Simulation summary

| compound | space group | system | functional | work function [eV] |
|---|---|---|---|---|
| FeNb2 | I4/mmm | (102) slab | DFT (r2SCAN) | 3.85 |